First-principles data

| formula | space group | theory | result | experimental value |
|---|---|---|---|---|
| CaGeN2 | I-42d | HSE06 hybrid DFT | calculated smallest direct band-gap energy Eg,dir 4.09 eV; calculated band gap in the presence of spin-orbit coupling 4.09 eV; crystal density 4.44 g/cm^3; formation energy with respect to competing phases 9 meV per atom | - |
| Ge3O9Sb2 | P63/m | HSE06 hybrid DFT | calculated smallest direct band-gap energy Eg,dir 4.85 eV; calculated band gap in the presence of spin-orbit coupling 4.52 eV | - |
| Cu2Te4W | Pban | HSE06 hybrid DFT | calculated smallest direct band-gap energy Eg,dir 1.18 eV; calculated band gap in the presence of spin-orbit coupling 0.94 eV | - |
| Na2NiO4Zn | P2/c | r²SCANh | calculated smallest direct band-gap energy Eg,dir 2.30 eV; crystal density 4.90 g/cm^3; formation energy with respect to competing phases -12 meV per atom | - |
| B9Cr2P13 | P3m1 | HSE06 hybrid DFT | calculated smallest direct band-gap energy Eg,dir 0.87 eV | - |
| Hf2N3O2Ta | Cmcm | HSE06 hybrid DFT | calculated smallest direct band-gap energy Eg,dir 3.02 eV | - |
| CdIn32S31Sn8 | P1 | HSEsol | calculated smallest direct band-gap energy Eg,dir 1.09 eV; calculated band gap in the presence of spin-orbit coupling 1.02 eV; crystal density 5.03 g/cm^3; formation energy with respect to competing phases 28 meV per atom | - |
| rock-salt barium monoxide | Fm-3m | HSE06 hybrid DFT | calculated smallest direct band-gap energy Eg,dir 3.32 eV | smallest direct gap 3.98 eV (NaCl type, single crystal, 2 K, direct gap at X point) |
| BiMg2Te2 | P-3m1 | HSE06 hybrid DFT | calculated smallest direct band-gap energy Eg,dir 0.27 eV; calculated band gap in the presence of spin-orbit coupling 0.15 eV | - |
| SiSe2 | P-3m1 | HSE06 hybrid DFT | calculated smallest direct band-gap energy Eg,dir 1.82 eV; calculated band gap in the presence of spin-orbit coupling 1.04 eV | SiSe2 (phase not stated): band gap 2.4 eV |
| schafarzikite-type zinc antimonite | - | HSE06 hybrid DFT | calculated smallest direct band-gap energy Eg,dir 3.66 eV | - |
| AsS3Sc3 | P41 | HSE06 hybrid DFT | calculated smallest direct band-gap energy Eg,dir 0.94 eV; calculated band gap in the presence of spin-orbit coupling 0.88 eV | - |
| Ag2Hg2S5Si | P-4 | r2SCAN meta-GGA | calculated smallest direct band-gap energy Eg,dir 0.70 eV | - |
| Ag2Ba2NiO2Se2 | I4/mmm | HSE06 hybrid DFT | calculated smallest direct band-gap energy Eg,dir 1.51 eV; calculated band gap in the presence of spin-orbit coupling 1.41 eV | - |
| AlO6SbTe | P312 | HSE06 hybrid DFT | calculated smallest direct band-gap energy Eg,dir 2.99 eV | - |
| Ir8S11Si13Sn | P1 | HSE06 hybrid DFT | calculated smallest direct band-gap energy Eg,dir 1.02 eV | - |